## tetragonal V4NiZn (P4/mmm, No. 123)
PET-OMat-S (machine-learned potential) results
energy of formation: -0.1 eV/atom

## monoclinic LuScS2O6ClF (Pm, No. 6)
SevenNet-0 (machine-learned potential) results
highest zone-centre vibration of the computed cell: 949.4 cm⁻¹

## orthorhombic RbNa2CuO2 (Pnnm, No. 58)
DFT-r2SCAN results
remark: without LO-TO splitting
top optical phonon: 662 cm-1

## monoclinic Pb3ZnS3Te (Pm, No. 6)
SevenNet-0 (machine-learned potential) results
volume: 33 Å³/atom